Benchmark for SrCdBi2 (I4/mmm)

Density: calculated: PBE 8.02 g/cm³; r²SCAN+rVV10 8.29 g/cm³; r2SCAN 8.07 g/cm³ | lab: 8.35 g/cm³ (SrZnBi2 type, single crystal, X-ray density, X-ray diffraction)